full-Heusler MnCo2Ge
functional: DFT (r2SCAN)
cell volume per atom: 11 Å3/atom